DFT results

bare anatase TiO2(101), ligand transfer O* + Hacac → O-H* + acac*, which hands acac to a top Ti atom (originally bonded to 5 O), 1.55 nm² cell; transition-state theory on r²SCAN+rVV10 (remark: not checked against measurements; a lower path may exist); log10 of the surface reaction rate constant in s⁻¹ at 150 °C, from the adsorbed state: 9.6; log10 of the surface reaction rate constant in s⁻¹ at 250 °C, from the adsorbed state: 10.3; log10 of the surface reaction rate constant in s⁻¹ at 350 °C, from the adsorbed state: 10.7
bare W(110) versus amorphous Si3N4 with 4.3 NH2 and 4.3 NH per nm², initial uptake of bis(cyclopentadienyl)dimethylhafnium after the inhibitor (dimethylamino)trimethylsilane (100 Pa; a full layer wherever it stays), precursor at 10 Pa; transition-state theory on optB88-vdW//r²SCAN+rVV10 (no better than guessing on published processes) (remark: r2SCAN+rVV10 missed its lab check on sticking probabilities; first steps on ideal surfaces, not a film's selectivity; one patch of a glass that a learned potential made; the limits are for a further step that takes 1 s or no time; the slab has a lower form; this approach missed its lab check on selectivity; uptake on W(110) is rough); lower limit of log_10[R_uptake(W(110))/R_uptake(Si3N4)] at 250 °C: -11.7; lower limit of log_10[R_uptake(W(110))/R_uptake(Si3N4)] at 350 °C: -11.6; upper end of the range of log10(rate on W(110) / rate on Si3N4) for uptake at 250 °C: -9.9; upper end of the range of log10(rate on W(110) / rate on Si3N4) for uptake at 350 °C: -8.4
amorphous HfO2 film surface with an areal OH density of 6.7/nm², reaction O-[C4H12NSi]* + Hf(NMe2)4 → O-Hf(NMe2)3* + [C4H12NSi]NMe2 (Hf(NMe2)4 = tetrakis(dimethylamido)hafnium) at a full inhibitor layer of bis(dimethylamino)dimethylsilane (bound by SiMe2(NMe2)2 + H* → SiC4H12N* + C2H7N; 1.7 per nm²), 1.19 nm² cell; ωB97M-V//r²SCAN+rVV10 (remark: not checked against measurements; one patch of a glass that a learned potential made; other bonds change too); reaction energy to the adsorbed products, relative to the separated reactants: -0.23 eV; overall reaction energy, separated reactants to separated products: -0.40 eV
amorphous Al2O3 with 7.2 OH per nm², reaction Zr(NMe2)4 → Zr(NMe2)3* + NMe2* (Zr(NMe2)4 = tetrakis(dimethylamido)zirconium), 1.11 nm² cell; ωB97M-V//r²SCAN+rVV10 (remark: r2SCAN+rVV10 missed its lab check on barriers; crowded by its periodic images; one patch of a glass that a learned potential made; other bonds change too; the saddle may be that of another motion; the slab has a lower form); E_TS relative to the separated reactants: -1.22 eV
MgO [Fm-3m], substitutional Co impurity at the Mg site, charge +1; r²SCAN; Co–O distance to the 6 nearest O neighbors: 1.99 Å; radial force constant k_r between Co and each of its 6 nearest O neighbours: 4.7 eV/Å²
OH-terminated α-cristobalite SiO2(101) bearing 4.9 single Si–OH groups per square nanometer, Hf atom (in Cl2Hf; bonded to 2 Cl, and to 2 O of the surface) of the adsorbed product of the step O-H* + O-HfCl3* → (O)2HfCl2* + HCl (earlier: HfCl4 binds at O-H and loses Cl as HCl), coverage 0.61 per nm²; r²SCAN on r²SCAN+rVV10 geometries (remark: the product may have lower forms); ground-state q_Bader(Hf): 2.48 e; Bader atomic charge q(Hf) in the core-hole final state, hole charge counted: 2.57 e; Bader electrons gained by the adsorbate upon core-hole creation (overestimates the charge transfer): 0.44
h-BN [P63/mmc], vacancy of B, at the measured lattice, charge -2, spin 1/2, about Cs symmetry, nucleus: B with 3 N at 1.39 to 1.47 Å, 1.39 Å from the atom with the most spin, mean of 2 alike; r²SCAN on HSE06 geometries; ¹¹B quadrupolar coupling constant C_Q: 3.60 MHz; local spin population from Voronoi analysis: -0.006 electrons
Ru(CH2C(CH)CH2) adsorbed on Al-terminated RuAl(100); rev-vdW-DF2; smallest bond length between Ru of the adsorbate and Al of the surface: 2.49 Å; shortest Ru-Ru bond length at the adsorbate/surface interface: 2.91 Å; smallest bond length between C of the adsorbate and Al of the surface: 2.10 Å; d_Ru–C of the adsorbed species: 2.03 Å; longest C–C bond in the adsorbed species: 1.47 Å
INT2 on the aqueous-phase pathway for Si–N bond breaking by HF in the Si(NH2)F2-NHSiH3 cluster model of silicon nitride, 3 further explicit waters, etchant at 1 mol/L, associative path; at this point: adduct; ωB97M-V/SMD//B3LYP-D4; Si–N(leaving group) Wiberg bond index: 0.67; IAO atomic charge at the Si centre: 1.91 e; IAO charge q(N) of the leaving atom: -1.21 e; Si-O Wiberg bond order (new bond): 0.40
diffusion of the pair of substitutional As and a vacancy on Si sites along the Σ13 (510)[001] symmetric tilt grain boundary in diamond-cubic Si, charge 0; DD-PBE0 (remark: not checked against measurements); E_seg vs. the same defect in bulk Si (negative = bound): -1.33 eV
gaseous Co(NH2)(chd)⁻, quartet, anion of: amido(1,3-cyclohexadiene)cobalt; PBE0-D3(BJ)//ωB97X-D3(BJ) (remark: the doublet is spin-contaminated, so the true gap may differ much; a ground state's spin is unsure); doublet-state electronic energy with respect to the quartet state: 0.00 eV
gas-phase ion-pair formation e⁻ + P(tBu) → P⁻ + tBu⁺ + e⁻; B2GP-PLYP-D3(BJ)//ωB97X-D3(BJ) (remark: not checked against measurements); thermochemical onset at 0 K: 8.42 eV
lone Al atom on a substrate-free pristine 1H-MoS2 single layer; r²SCAN+rVV10 (remark: not checked against measurements); out-of-plane migration barrier through the layer from the landing site: 3.46 eV
MoCl4* → MoCl3* + Cl* on Mo(110) precovered with 5.3 Cl/nm², 1.12 nm² cell; harmonic transition-state theory on rev-vdW-DF2 (remark: this method missed its lab check on clean surfaces' barriers; the layer rearranges into a higher form than its reference, and a lower one may exist; may be too fast, as any rise to the separated fragments isn't counted; further bonds break past the saddle); log10(s_r) at 300 °C, with s_r the reactive sticking coefficient without blocking by the layer: 0.0
m-ZrO2 (010) slab in vacuum (P21/c, 6 cation layers), with 1 NH3 taken up on each face per 27 Å² cell; one-shot HSE06 on r²SCAN+rVV10 orbitals and geometries (remark: not checked against measurements); surface energy σ (mean of both faces, relative to the crystal and free NH3 at 0 K): 0.99 J/m2; formation energy relative to monoclinic P21/c bulk and gas-phase NH3 at 0 K: 275.3 meV per cation; total-energy change on adsorption per NH3 added to the pristine slab (negative if stabilizing): -0.515 eV
fcc Ir symmetric tilt Σ5 (210)/[001] GB with B solute, one solute atom per 0.83 nm²; r²SCAN (remark: this method missed its lab check); energy change on moving the solute from an interstitial site in bulk Ir to the most stable segregation site: -1.85 eV
gaseous NFCl, name: chlorofluoronitrogen; ωB97M-V//ωB97X-D3(BJ); energy of the optimised cation relative to the vertically ionised molecule: -0.34 eV
Cu [Fm-3m], in tension along [111], other stresses relaxed; r²SCAN (remark: past the first instability in r2SCAN); lateral strain in the [1-10] direction at 12.5% elongation: -2.1 %; lateral strain in the [1-10] direction at 15% elongation: -2.4 %; lateral strain in the [1-10] direction at 17.5% elongation: -2.6 %; lateral strain in the [1-10] direction at 18.1% elongation: -2.7 %; lateral strain in the [1-10] direction at 18.8% elongation: -2.7 %; lateral strain in the [1-10] direction at 20% elongation: -2.8 %
gas-phase reaction CH3NHCH2CH2N(CH3)CH3 → CH3NHCHCH2 + HN(CH3)2; r²SCAN+rVV10//PBE0-D3(BJ) (remark: not checked against measurements); 298 K enthalpy of reaction: 44.0 kJ/mol
monolayer GaSe-type AlS on a polar monolayer of CuInP2S6, √3×√3 on 1×1 cells, rotated by 30°, the polar layer strained to fit, the polar layer's dipole towards GaSe-type AlS, which lies on its side with the Cu; rev-vdW-DF2 with spin-orbit coupling (remark: not checked against measurements); valence band maximum relative to the vacuum above (at Γ in the supercell's folded zone): -6.009 eV; layer-projected weight of the valence band maximum (VBM) on layer 1 from the bottom: 100 %; layer-projected weight of the valence band maximum (VBM) on layer 2 from the bottom: 0.00 %; E_CBM − E_vac (top-side vacuum, Γ of the supercell BZ): -4.429 eV; proportion of the conduction-band-edge state localised in layer 1 from the bottom: 97 %; proportion of the conduction-band-edge state localised in layer 2 from the bottom: 3 %
ZnGaInO4 [P2/m], substitutional N impurity at the O site, with its cations ordered, on the O site with 2 Ga + 2 Zn neighbours at a mean 1.99 Å, net spin 1 μB at charge +2 and 2 μB at charge +1, in a metastable form at charge +1; r²SCAN (remark: one charge is never the lowest (negative U); a lower electronic state was found; one charge would lose its carrier to a band; such barriers missed their lab check, and real ones can be far lower); E_b,p (classical, CC diagram, q = +1 before capture): 0.35 eV
diamond-cubic Ge [Fd-3m], F in an interstitial position next to H in an interstitial position, at the measured lattice, charge 0, C3v symmetry, local vibrational mode: the 3rd highest of 3, a bend or wag of H across its bonds to Ge and Ge, 2-fold degenerate; HSE06 (remark: the structure may be metastable in r2SCAN); harmonic vibrational frequency (64-site supercell, single k-point): 411 cm^-1
gaseous [Sb(OEt)3]2; PBE0-D3(BJ); r_min(Sb–O), centre to ligand: 1.947 Å; longest center-to-ligand Sb-O distance: 2.490 Å; intrinsic atomic orbital (IAO) charge of the central Sb atom: 1.44 e; Bader partial charge on the Sb centre: 1.95 e; through-space distance between the two central atoms: 3.737 Å
NbSi2 [P6222], interstitial Nb; r²SCAN + defect scattering theory (remark: not checked against measurements; less reliable, as a host atom has left its site); Δρ_0,avg/c in the dilute limit: 77.0 μΩ cm per at.%; residual resistivity increase per at.% of defects along [100], dilute limit: 87.4 μΩ cm per at.%; Δρ_0,c per at.% in the dilute limit: 56.2 μΩ cm per at.%